{"formula": "TiRh₈ intermetallic", "sg": "I4/mmm", "xc": "PET-OMat-S (machine-learned potential)", "formation energy per atom [eV/atom]": -0.26}
{"formula": "Ag₃PSe₄", "sg": "Pmn2₁", "case": "(100) surface, slab thickness = 11.8 Å", "xc": "rVV10", "remark": "doubtful: it includes the strain energy of another functional's geometry", "surface energy [J/m^2]": 0.41}
{"formula": "MoGeO₄", "sg": "I4₁md", "case": "(110) surface, slab thickness = 4.5 Å", "xc": "PBEsol", "net magnetic moment μ [μ_B/atom]": 0.00}
{"formula": "ordered Ga₀.₅Al₀.₅Sb", "sg": "I4̄2d", "case": "(110) surface, slab thickness = 4.3 Å", "xc": "LDA", "E_vac − E_VBM [eV]": 5.16}